Computed values

[HSE06] trigonal BaCaAu₂As₂ (space group P3̄m1, trigonal), (112̄0) face, 6.7 Å film (remark: doubtful: it includes the strain energy of another functional's geometry): γ_surf = 0.78 J m⁻²
[LDA] monoclinic Ni₇Cu₃ (space group C2/m, monoclinic), (110) face, 10.1 Å film: D(E) averaged from about 0.2 eV below to about 0.2 eV above E_F = 1.476 states/eV per atom, spin polarization P close to the Fermi level = -65.78 %, largest on-site spin moment = 0.642 μB
[r²SCAN] Ti2NbCo3 (space group Imma), (001) surface, 17.6 Å film: γ_surf = 2.49 J m⁻²
[PBEsol] Cs2MnCl4Br2 (space group I4/mmm): net magnetization = 0.33 μB per atom
[PBEsol] trigonal La₂AgIn₃ (space group P3m1, trigonal), (112̄0) face, 7.3 Å film (remark: doubtful: the cells may differ in a second way, such as a distortion that only some of them made, so their differences needn't come from the stated change): γ_surf = 1.03 J m⁻²
[r2SCAN+rVV10] rhombohedral Pb₃SnS₄ (space group R3̄m, rhombohedral), neutral tin monovacancy, 32-atom cell, from the pure elements (remark: doubtful: it includes the strain energy of another functional's geometry): E_form = 1.77 eV
[optB88-vdW] Sr2Mg5Si3 (space group P4mm), neutral H interstitial, 30-atom cell: D(E) averaged from about 0.4 eV below to about 0.4 eV above E_F = 0.210 states/eV per atom
[r2SCAN+rVV10] monoclinic TaMoS₃Te (space group P2/m, monoclinic), molybdenum-site antimony, 1 in 4: D(E) averaged from about 0.4 eV below to about 0.4 eV above E_F = 0.420 states/eV per atom